AlZn2Pt (P6_3/mmc, hexagonal) | AM05 | near-Fermi-level density of states (DOS, window half-width ≈ 0.4 eV): 0.224 states/eV per atom
CsRbCaCl4 (I4mm), (100) surface, 10.6 Å film | GAM | electron affinity χ: 1.43 eV
V2TiBaO8 (P-3m1, trigonal), (10-10) slab, 4.8 Å film | vdW-DF3-opt1 | computed minimum direct band gap: 0.192 eV
Al4W (Cm, monoclinic), point defect Mo_W (10-fold site), 1 in 6 | r²SCAN | near-Fermi-level density of states (DOS, window half-width ≈ 0.4 eV): 0.306 states/eV per atom
Sr3GeSe4 (Pmn2_1, orthorhombic), point defect Va_Ge×, 32-atom cell, from the pure elements | TM (remark: doubtful: it includes the strain energy of another functional's geometry) | E_form: 1.26 eV
Hf3TaSiC (Aem2) | r²SCAN | density ρ: 13.12 g/cm^3 | average nearest-neighbor distance: 2.524 Å | lattice constant a: 8.596 Å | b-axis length: 5.101 Å | lattice parameter c: 8.738 Å | average distance from C to its 10 nearest neighbors: 2.541 Å
Fe4HfGe6 (I-42m, tetragonal) | GGA-PBEsol | heat of formation: -0.34 eV atom⁻¹
Zr2TiGeO8 (C222), Nb substituting for Ti, 1 in 4 | r²SCAN | lattice constant a: 5.476 Å | b-axis length: 10.22 Å | lattice parameter c: 5.476 Å | mean distance between the dopant and its 6 nearest neighbours: 1.994 Å | atomic volume change ΔΩ/Ω_0: 1.201 %
Co7Cu (Fm-3m), neutral Co-on-Cu antisite, 32-atom cell, Cu-rich | PET-OMat-S (machine-learned potential) | E_form: -0.57 eV
La2Pt4CuSi3 (C222), Ge substituting for Si (5-fold site), 1 in 9 | r²SCAN | lattice constant a: 6.082 Å | b-axis length: 6.108 Å | lattice parameter c: 9.908 Å | mean distance between the dopant and its 5 nearest neighbours: 2.567 Å | atomic volume change ΔΩ/Ω_0: 0.607 %
Zn2Ca3Si4 (C2/m, monoclinic), (010) slab, 8.2 Å film | HSE06 (remark: doubtful: it includes the strain energy of another functional's geometry) | γ_surf: 1.05 J m⁻²
K4PbF6 (R-3c), neutral Pb vacancy, 44-atom cell, from the pure elements | LDA (remark: doubtful: it includes the strain energy of another functional's geometry) | E_form: 3.61 eV
Ni6W7 (R-3m, rhombohedral), (10-11) slab, 4.1 Å film | r²SCAN | WF: 4.66 eV
ScYTe (P4/nmm, tetragonal) | PET-OMat-S (machine-learned potential) (remark: without LO-TO splitting) | highest phonon wavenumber at q = 0 (without LO–TO splitting): 264 cm^-1
Cs2OsZnC6N6 (Fm-3m), Rh substituting for Os, 1 in 4 | optB88-vdW | computed largest spacing between adjacent energy levels near the Fermi level: 3.710 eV | computed ε(lowest unoccupied) − ε(highest occupied): 0.000 eV
Mo2V3 (R-3m, rhombohedral), (11-20) slab, 4.2 Å film | PET-MAD-S 1.6 (machine-learned potential) | γ_surf: 2.92 J m⁻²